Calculated properties

At the DFT-r2SCAN level, TiNi2Cu (I-4m2, No. 119) shows an average volume per atom of 11.7 Å3/atom. According to DFT-HSE06, SrPtCuZn (R3m, No. 160) (+2.4% uniaxial strain along [1-100]) has a calculated band-gap energy of 0.00 eV. According to SevenNet-0 (machine-learned potential), trichromium silicide (Fm-3m, No. 225) (+0.8% uniaxial strain along [001]) has a lowest optical phonon frequency at Γ (imaginary shown as negative) of 53.10 cm⁻¹. According to DFT-r2SCAN, CoPt2Cu3 (Cmcm, No. 63) has an average DOS within approximately ±0.4 eV of the Fermi level of 0.586 states/eV per atom, a spin polarization near EF of -31.88 % and a highest spin magnetic moment among all atomic sites of 2.109 μ_B.